Q: What does HSE06-D3(BJ)//r²SCAN+rVV10 give for the etch step (*N)2(*NH)SiBr + H2O(g) → (*N)2(*NH)Si(OH) + HBr(g) (H2O replacing Br) on β-Si3N4(0001) with a mixed termination of 6.0 NH2 nm⁻² and 6.0 NH nm⁻² (1.50 nm² cell) (remark: not checked against measurements; a better way to the gas may need less)?
A: The desorption energy of the gas-phase product is 0.50 eV.

Task: estimate the HSE06-D3(BJ)//r²SCAN+rVV10 with a ωB97M-V cluster correction result for the reaction O-GaMe2* + AcOH → O-GaMe(OAc)* + CH4 (co-reactant's ligand exchange; following O-H* + GaMe3 → O-GaMe2* + CH4; the grafted Ga is bonded to one O and one OH of the surface) on α-cristobalite SiO2(101) with 4.9 single silanols per nm² (1.63 nm² cell) (remark: not checked against measurements; includes a rearrangement after desorption).
Answer: desorption energy of the gas-phase product -0.19 eV

Task: estimate the RPBE//r²SCAN+rVV10 result for the etch step *AsH2 + *AsH → *As + AsH3(g) (AsH3 forming from AsH2 and a neighbouring AsH; once the site has reacted with 3 HBr) on bare (110) surface of GaAs (1.35 nm² cell) (remark: not checked against measurements; a better way to the gas may need less; the product's form varies between like surfaces).
Answer: desorption energy of the gas-phase product 0.27 eV

Q: What does RPBE//r²SCAN+rVV10 give for the etch step (*Si)2(*SiH)Si• + Cl2(g) → (*Si)2(*SiH)SiCl + Cl(g) (the dangling bond taking Cl from Cl2) on Si(100)-2×1 with the dangling bond of every dimer atom saturated by one H (1.18 nm² cell) (remark: not checked against measurements; other bonds change too)?
A: The desorption energy of the gas-phase product is 1.34 eV.